{"compound": "wet etching of the Si-O bond of Si(OH)₃-OAl(OH)₃⁻ by OH⁻ (cluster model of a silicate of Al)", "system": "1 M etchant, 3 more waters treated explicitly, associative channel", "method": "ωB97M-V/SMD//B3LYP-D4", "remark": "this method missed its lab check; continuum solvation is poor at so high a charge; includes the metal's uptake of water; the metal may hold too few waters; forms with a further bridge, which can be much lower, were left out", "Gibbs energy of the second intermediate relative to the separated reactants (adduct, 25 °C) [kJ/mol]": 49.9, "Gibbs energy of the third transition state relative to the separated reactants (Si-O breaks, 25 °C) [kJ/mol]": 62.6}
{"compound": "the aqueous cleavage of the Si-O bond of Si(OH)2F-OH by F⁻ with NH4⁺", "system": "3 further explicit waters, etchant at 1 mol/L, its parts already together, associative path", "method": "ωB97M-V/SMD//B3LYP-D4", "remark": "this method missed its lab check; a structure keeps a stray imaginary mode", "Gibbs energy of the second intermediate relative to the separated reactants (adduct, 25 °C) [kJ/mol]": 40.4}